| crystal | case | functional | remark | result |
|---|---|---|---|---|
| O-covered Ru(0001) at a coverage of 1.3 O atoms/nm², starting from the clean surface | reaction O(g) → O(surface), 0.76 nm^2 surface supercell | rev-vdW-DF2//r2SCAN+rVV10 | r2SCAN+rVV10 missed its lab check | integral reaction energy at this coverage, averaged from zero coverage -6.20 eV |
| Sb adatom on a free-standing 1H-NbS2 monolayer with a V_S2 column vacancy (top and bottom S of the same column missing) | - | r2SCAN+rVV10 on rev-vdW-DF2 geometries | not checked against measurements; noisy, as this method makes the sheet falsely magnetic | E_b for penetration through the sheet, from the landing site 1.11 eV |
| isolated Sb⁰–Cs⁰ atom pair | lowest-energy electronic solution found, head-on encounter, energy as E_CM | scalar-relativistic CCSD(T) | not checked against measurements | r_min(E = 1000 eV) 0.749 Å; r_min(E = 3000 eV) 0.537 Å |
| rhombohedral barium titanate | Sr-on-Ba substitution (SrBa) | HSE06 hybrid DFT | this charge state isn't settled | shortest Sr–O separation, defect charge +2 2.51 Å; displacement of Sr from the lattice site in charge state +2 0.16 Å; shortest Sr–O separation, defect charge 0 2.67 Å; displacement of Sr from the lattice site in charge state 0 0.07 Å |
| La_i in amorphous AlN | total charge +1, sample mean over the set of cells | r2SCAN meta-GGA | a learned potential made the glass | total magnetic moment in the initial state of migration 0 μ_B; distance between La and the closest neighboring atom in the initial configuration for migration 2.34 Å; elastic strain energy of the glass network at the start of migration 7.20 eV |
| SiHCl3 on F-terminated wurtzite ZnO(10-10), 11.9 F per nm² | coverage 0.75 per nm², reacted: split into SiHCl2 (on O) and Cl (on Zn), 1 Si-Cl bond opened | ωB97M-V//r2SCAN+rVV10 | not checked against measurements; the surface is metastable, as it has a lower form; other products may be lower | reactive adsorption energy relative to the gas-phase molecule (negative = exothermic) -1.81 eV |
| the reaction OSiO* → SiO* + O* on Si-terminated IrSi(011) (axes b < a < c) | - | RPBE//rev-vdW-DF2 | not checked against measurements | reaction energy at infinite separation of the adsorbed species 1.20 eV |
| clean a-InGaZnO4 slab | C atom (in C2H6Ga; bonded to 3 H and Ga; C-Ga 1.97 Å) of reacted GaMe3 (split into C2H6Ga (on O) and CH3 (on Ga)), adsorbate coverage of 0.86 per nm² | PBEsol ΔSCF on r2SCAN+rVV10 geometries | its lab check passed, but had no case like this; one small patch, and a learned potential made the glass; other products may be lower | C 1s core-level binding energy (CLBE, from the surface's pre-adsorption vacuum level, aligned to one measured peak) 289.86 eV |